Simulation summary

When BaB4O6F2 (P21/c) is calculated with r²SCAN, the gap slope with pressure is 139 meV/GPa, the calculated gap slope with log volume is -5.34 eV, the calculated least direct gap slope with log volume is -5.93 eV and the hydrostatic bulk modulus is 38.5 GPa.
We ran r²SCAN+rVV10 on C8H8O14P2Sn4 (P21/c) and found that its gap slope with pressure is -158 meV/GPa, its calculated gap slope with log volume is 3.28 eV, its calculated least direct gap slope with log volume is 2.68 eV and its hydrostatic bulk modulus is 20.7 GPa.